Formula, Symmetry, Method, Result
CaTa2O6, Pm-3, r2SCAN + SOC, energy separation of the spin-split valence bands 0.00 meV; valence-band spin-splitting coefficient α 0.00 eV Å; spin splitting of the conduction band 0.00 meV; k-linear conduction-band spin-splitting coefficient 0.00 eV Å
KTlBr2, P4/mmm, r2SCAN + SOC, energy separation of the spin-split valence bands 0.00 meV; valence-band spin-splitting coefficient α 0.00 eV Å; spin splitting of the conduction band 0.00 meV; k-linear conduction-band spin-splitting coefficient 0.00 eV Å
Bi3InSe6, Cmc21, r2SCAN + SOC, energy separation of the spin-split valence bands 35 meV; spin splitting of the conduction band 190 meV; k-linear conduction-band spin-splitting coefficient 1.5 eV Å
Sr3GeTe4, Pmn21, r2SCAN + SOC, energy separation of the spin-split valence bands 120 meV; spin splitting of the conduction band 0.00 meV
Ca3Al2N4, Pnnm, r2SCAN + SOC, energy separation of the spin-split valence bands 0.00 meV; valence-band spin-splitting coefficient α 0.00 eV Å; spin splitting of the conduction band 0.00 meV; k-linear conduction-band spin-splitting coefficient 0.00 eV Å
C5H4CdN2O5, P21/c, r2SCAN + SOC, energy separation of the spin-split valence bands 0.00 meV; valence-band spin-splitting coefficient α 0.00 eV Å; spin splitting of the conduction band 0.00 meV; k-linear conduction-band spin-splitting coefficient 0.00 eV Å
YH2Br, R-3m, r2SCAN + SOC, energy separation of the spin-split valence bands 0.00 meV; valence-band spin-splitting coefficient α 0.00 eV Å; spin splitting of the conduction band 0.00 meV; k-linear conduction-band spin-splitting coefficient 0.00 eV Å
CsCaVO4, P21/m, r2SCAN + SOC, energy separation of the spin-split valence bands 0.00 meV; valence-band spin-splitting coefficient α 0.00 eV Å; spin splitting of the conduction band 0.00 meV; k-linear conduction-band spin-splitting coefficient 0.00 eV Å
L-SbOF, Pnma, r2SCAN + SOC, energy separation of the spin-split valence bands 0.00 meV; valence-band spin-splitting coefficient α 0.00 eV Å; spin splitting of the conduction band 0.00 meV; k-linear conduction-band spin-splitting coefficient 0.00 eV Å
C7H10N2, P21/c, r2SCAN + SOC, energy separation of the spin-split valence bands 0.00 meV; valence-band spin-splitting coefficient α 0.00 eV Å; spin splitting of the conduction band 0.00 meV; k-linear conduction-band spin-splitting coefficient 0.00 eV Å
C12H16O6, P-1, r2SCAN + SOC, energy separation of the spin-split valence bands 0.00 meV; valence-band spin-splitting coefficient α 0.00 eV Å; spin splitting of the conduction band 0.00 meV; k-linear conduction-band spin-splitting coefficient 0.00 eV Å
Ag2AuGaF6, C2/m, r2SCAN + SOC, energy separation of the spin-split valence bands 0.00 meV; valence-band spin-splitting coefficient α 0.00 eV Å; spin splitting of the conduction band 0.00 meV; k-linear conduction-band spin-splitting coefficient 0.00 eV Å
Li8ThO6, R-3, r2SCAN + SOC, energy separation of the spin-split valence bands 0.00 meV; valence-band spin-splitting coefficient α 0.00 eV Å; spin splitting of the conduction band 0.00 meV; k-linear conduction-band spin-splitting coefficient 0.00 eV Å
Sr2Ta2O7, Cmc21, r2SCAN + SOC, energy separation of the spin-split valence bands 0.00 meV; spin splitting of the conduction band 0.00 meV; k-linear conduction-band spin-splitting coefficient 0.06 eV Å
Sr5SnTe6, C2/m, r2SCAN + SOC, energy separation of the spin-split valence bands 0.00 meV; valence-band spin-splitting coefficient α 0.00 eV Å; spin splitting of the conduction band 0.00 meV; k-linear conduction-band spin-splitting coefficient 0.00 eV Å
CsRbCu2S2, P21/m, r2SCAN + SOC, energy separation of the spin-split valence bands 0.00 meV; valence-band spin-splitting coefficient α 0.00 eV Å; spin splitting of the conduction band 0.00 meV; k-linear conduction-band spin-splitting coefficient 0.00 eV Å